Simulation summary

Compound & Theory & Shortest C–Ru bond length between adsorbate and surface [Å] & C–H bond length in the adsorbate [Å] & Intra-adsorbate C–C bond length [Å] & C–O bond length in the adsorbate [Å] & O–H bond length in the adsorbate [Å] \\
\hline
adsorbed CHCOH on Ru(0001) & rev-vdW-DF2 & 2.12 & 1.10 & 1.44 & 1.36 & 0.98 \\